Calculated properties

Formula & Space group & System & Functional & Remark & Result \\
\hline
ordered Mg$_{0.5}$Zn$_{0.5}$Se & Cm & neutral magnesium vacancy (site 2 of 4), 32-site supercell & hybrid DFT (HSE06) & - & computed widest band gap in the vicinity of the Fermi level 1.866 eV; computed HOMO-LUMO gap 0.052 eV; net spin magnetization integrated over the cell 2 Bohr magnetons; maximum local spin moment 0.353 Bohr magnetons \\
(11$\bar{2}$0) BaLaTe$_{2}$ surface & R$\bar{3}$m & 4.6 Å thick & DFT (PBEsol) & - & workfunction 2.55 eV \\
(001) BaNiSn surface & P2$_{1}$3 & 10.3 Å thick & DFT (r2SCAN) & - & density of electronic states g(E) within roughly 0.2 eV on either side of the Fermi level 0.576 states/eV per atom \\
Ca$_{5}$ZnIn$_{4}$ & P4/mmm & - & DFT (PBEsol) & - & average volume per atom 26.6 Å3/atom \\
La$_{3}$AlO$_{6}$ & Cmc2$_{1}$ & oxygen-site sulfur (site 3 of 4), substituted fraction x = 1/24 & RS-DDH & - & computed widest band gap in the vicinity of the Fermi level 6.145 eV; computed HOMO-LUMO gap 6.145 eV \\
(110) Ti$_{4}$Ta$_{4}$W$_{3}$ surface & C2/m & 4.5 Å thick & hybrid DFT (HSE06) & doubtful: it includes the strain energy of another functional's geometry & surface energy 2.75 J m⁻² \\
alpha-MnMoO$_{4}$ & - & manganese-site aluminum (site 2 of 2), 25% Al substitution & r2SCAN+rVV10 & not the ground state & net spin magnetization integrated over the cell 16 Bohr magnetons; maximum local spin moment 4.191 Bohr magnetons \\
TiRu$_{3}$RhAl$_{3}$ & P4mm & titanium-site hafnium, substituted fraction x = 1/4 & DFT (r2SCAN) & - & density of electronic states g(E) within roughly 0.4 eV on either side of the Fermi level 0.509 states/eV per atom \\